First-principles data

We ran DFT (r2SCAN) on the (110) surface of NdNiSb (F-43m) (no spin) and found that its surface energy is 1.21 J/m². We ran r2SCAN+rVV10 on Ba<sub>2</sub>MgSe<sub>4</sub> (C222) and found that its computed bandgap is 0.00 eV. When NdRu2O5 (Cmcm) is calculated with DFT (r2SCAN) (remark: 4f levels left out), the computed bandgap is 0.00 eV. We ran DFT (r2SCAN) on SrCuF4 (Pnma) and found that its net magnetization is 0.00 μB/atom. We ran DFT (PBEsol) on a (213) slab of Nb<sub>2</sub>Fe (I4/mmm) and found that its work function Φ is 3.90 eV. We ran DFT (r2SCAN) on Pd<sub>6</sub>SnGeSb (P-6) and found that its negative of the reaction energy (−ΔE<sub>r</sub>) with solid S is 0.43 eV per S atom and its first-step sulfur uptake by weight of starting material is 13.5 %. We ran r2SCAN+U on ZnNi<sub>3</sub>O<sub>4</sub> (R3m) and found that its largest atom-resolved magnetic moment is 1.66 μ_B, its J<sub>s</sub> is 0.00 T and its energy of the lowest non-ferromagnetic order relative to the ferromagnetic state is -63 meV per magnetic atom. We ran DFT (r2SCAN) on YCuO<sub>3</sub> (Pnma) and found that its B<sub>0</sub> is 140 GPa. When CaCuMgVSe<sub>4</sub> (P1) is calculated with DFT (r2SCAN), the mean atomic volume is 22.4 Å³/atom. We ran DFT (r2SCAN) on Zr<sub>2</sub>AgSi (Cmcm) and found that its mean atomic volume is 19.1 Å³/atom. We ran DFT (r2SCAN) on Ba2AgC (C2) and found that its formation enthalpy is -0.13 eV per atom. We ran DFT (r2SCAN) on ReCoCu<sub>2</sub>AuGe (P1) (remark: the magnetic order is undecided) and found that its largest atom-resolved magnetic moment is 0.65 μ_B, its J<sub>s</sub> is 0.01 T, its abs(P(E<sub>F</sub>)) is 4 % and its energy of the lowest non-ferromagnetic order relative to the ferromagnetic state is 0.0 meV per magnetic atom. When MnSc<sub>2</sub>HfSe<sub>6</sub> (P31c) is calculated with r2SCAN+rVV10, the net magnetization is 0.00 μB/atom. When NbV<sub>2</sub>Pd<sub>9</sub> (I4/mmm) is calculated with DFT (r2SCAN), the mean atomic volume is 14.8 Å³/atom. When LuSc<sub>3</sub>O<sub>6</sub> (P2<sub>1</sub>/m) is calculated with DFT (r2SCAN), the ρ is 5.82 g/cc, the signed distance to the hull of all other phases (positive above) is 78 meV per atom and the atomisation energy per atom is 7.13 eV per atom. We ran DFT (r2SCAN) on Cr<sub>3</sub>Ni<sub>3</sub>Pd (P4/mmm) (remark: the magnetic order is undecided) and found that its net magnetization is 0.14 μB/atom.